DFT results

crystal; symmetry; system; theory; remark; substitutional energy [eV]
AgAlS2; P3m1, #156; Hg_Ag, 1 in 9; DFT (r2SCAN); -; 1.11
D022 VAl3; -; Hg_Al (site 2 of 2), 1 in 27; mBEEF; doubtful: it includes the strain energy of another functional's geometry; 1.00
Hg6SSe2Te3; P1; Sb substituting for Te (site 1 of 3), 1 in 9; DFT (r2SCAN); -; 0.97
Co3Si; P63/mmc; Li substituting for Co, 1 in 18; hybrid DFT (HSE06); -; -0.42
Zr2WTiTe8; P-1, #2; Ta_Zr, 1 in 6; r2SCAN+SOC; doubtful: it includes the strain energy of another functional's geometry; 1.68
KYRuH₆; F4̄3m; rubidium incorporated on the potassium sublattice, sublattice concentration 1/8; MS-B86bl; doubtful: it includes the strain energy of another functional's geometry; 0.88
RbGaBiH; P3m1, #156; Sn_Bi, 1 in 9; DFT (r2SCAN); doubtful; 0.87
HfNbCoSi2; C2/m, #12; Ge_Si (next to 3 Co, 4 Hf, 1 Nb and 1 Si), 1 in 12; DFT (LDA); doubtful: it includes the strain energy of another functional's geometry; 0.71
cubic Laves phase TaCr2; -; Pb_Cr, 1 in 16; MS-PBEl; -; 2.11
PdCuAl2; P4/mmm, #123; Co_Cu, 1 in 8; GAM; doubtful: it includes the strain energy of another functional's geometry; -0.39
Nb2AlC MAX phase; P63/mmc, #194; Sb_Al, 1 in 8; DFT-PBEsol; doubtful; 0.37
LaCuIn; P31m, #157; Pb_In, 1 in 9; r2SCAN+SOC; -; 0.10